Simulation summary

crystal	space group	system	method	result
LaAuGaAl2	#44	-	r²SCAN	density of states within about 0.2 eV of the Fermi energy 0.244 states/eV per atom; direction-averaged Drude plasma frequency 4.202 eV; direction-averaged resistivity scaling figure of merit (ρ0λ) 22.37 10⁻¹⁶ Ω m²
La2Ni2Al	#71	-	r²SCAN	density of states within about 0.2 eV of the Fermi energy 0.741 states/eV per atom; shear modulus (VRH average) 23.47 GPa; Hill-averaged Young's modulus 63.65 GPa; Poisson's ratio (Hill) 0.356; polycrystalline longitudinal sound velocity 3.951 km s⁻¹; aggregate shear-wave velocity VS 1.868 km s⁻¹
Mo2RuNi	#25	-	BLYP	density of states within about 0.2 eV of the Fermi energy 1.125 states/eV per atom; mean carrier speed at the Fermi energy 3.259 10⁵ m/s; energy relative to the P4/mmm phase 33.39 meV atom⁻¹
Y2Ni2Te	#187	-2% biaxial strain parallel to (0001)	r²SCAN	density of states within about 0.2 eV of the Fermi energy 1.040 states/eV per atom; ΔE vs. the undeformed cell 8.116 meV atom⁻¹; direction-averaged in-plane stress σip (positive for tension) -2.982 GPa